Simulation summary

DFT-PBEsol run on (010)-oriented ordered Hg0.6Zn0.4Se0.2Te0.8 surface (Imm2), thickness t = 6.6 Å finished: electron affinity = 4.07 eV
PBEsol+D3(BJ) run on GaGeSe (R-3m), atomically thin sheet, N = 2 layers finished: electron affinity = 4.56 eV
DFT-r2SCAN run on (010)-oriented ordered Ga0.6Al0.4P0.8Sb0.2 surface (Cm), thickness t = 5.9 Å finished: electron affinity = 4.94 eV
DFT-r2SCAN run on TeSe (P212121), (001) surface, 5.6 Å film finished: electron affinity = 3.55 eV
DFT-PBEsol run on (10-10)-oriented Ba2MgF6 surface (P-3m1), thickness t = 14.9 Å finished: electron affinity = 0.67 eV
r2SCAN+D4 run on Ba2HgO2Br2 (C2/m), (010) surface, 8.5 Å film finished: electron affinity = 1.73 eV
r2SCAN+D3(BJ) run on Zr3S5Te (P31m), atomically thin sheet, N = 2 layers finished: electron affinity = 5.15 eV
HISS run on (11-20)-oriented Ga3BN3P surface (P3m1), thickness t = 7.9 Å finished: electron affinity = 3.36 eV
HSE03 run on (100)-oriented ordered Ga0.2Al0.8Sb surface (I-4m2), thickness t = 4.4 Å finished: electron affinity = 3.60 eV
HSE06+D3(BJ) run on ordered PtS0.5Se1.5 (Cm), atomically thin sheet, N = 2 layers (remark: doubtful: this k-mesh is coarse for a metal) finished: electron affinity = 4.78 eV
DFT-HSE06 run on (100)-oriented BaInP surface (Pnma), thickness t = 3.8 Å finished: electron affinity = 2.53 eV
HISS run on (11-20)-oriented ordered In0.25Al0.75P0.25As0.75 surface (P3m1), thickness t = 10.1 Å finished: electron affinity = 3.65 eV
DFT-PBEsol run on (11-20)-oriented MgCN2 surface (P63/mmc), thickness t = 6.5 Å finished: electron affinity = 2.24 eV
DFT (LDA) run on (11-20)-oriented Ba2H3I surface (P-3m1), thickness t = 11.1 Å finished: electron affinity = 1.28 eV
DFT-HSE06 run on CsSrCl3 (P4/mbm), (100) surface, 15.5 Å film finished: electron affinity = 1.78 eV
HISS+SOC run on (010)-oriented Li2Ba2ZrS5 surface (C2/m), thickness t = 8.0 Å finished: electron affinity = 2.38 eV
DFT-HSE06 run on Na2MgSnSe4 (I-4), (100) surface, 13.8 Å film finished: electron affinity = 3.81 eV
DFT-PBEsol run on (010)-oriented HfVO4 surface (P21/c), thickness t = 7.7 Å (remark: doubtful) finished: electron affinity = 5.20 eV
rev-vdW-DF2 run on (001)-oriented BaSiSe3 surface (C2/m), thickness t = 16.0 Å finished: electron affinity = 2.87 eV
DFT-HSE06 run on (11-20)-oriented ordered GaP0.5Sb0.5 surface (P3m1), thickness t = 6.1 Å finished: electron affinity = 4.29 eV
DFT-HSE06 run on (10-10)-oriented FrICl2 surface (R-3m), thickness t = 10.9 Å finished: electron affinity = 3.15 eV
r2SCAN+rVV10 run on (010)-oriented In3Al2N2P3 surface (Imm2), thickness t = 7.7 Å finished: electron affinity = 4.29 eV
HISS run on (10-11)-oriented SrAg2Te2 surface (P-3m1), thickness t = 10.6 Å finished: electron affinity = 2.72 eV
HLE17 run on (100)-oriented Rb2CaBr4 surface (C2/m), thickness t = 12.2 Å finished: electron affinity = 1.84 eV